DFT results

| Crystal | System | Theory | Remark | Arrhenius activation energy of the surface reaction starting from the adsorbed state at 250 °C [eV] | log10(k/s⁻¹) from the adsorbed state at 250 °C | log10 of the rate constant of the reverse reaction in s⁻¹ at 250 °C | log10 of the reactive sticking probability at 250 °C |
|---|---|---|---|---|---|---|---|
| amorphous SiO2 with 4.1 OH per nm² | reaction [CHO2]* + Mo(CO)6 → [CHO2]Mo(CO)5* + CO at a full inhibitor layer of HCOOH (bound by HCOOH + OH* → CHO2* + H2O; 4.1 per nm²), less one molecule per cell,, 1.45 nm² cell, gas at 10 Pa | transition-state theory on rev-vdW-DF2//r²SCAN+rVV10 | not checked against measurements; from a constrained structure, not a true saddle; one patch of a glass that a learned potential made; the slab has a lower form; with estimated vibrations | 1.41 | -0.7 | 7.2 | -12.5 |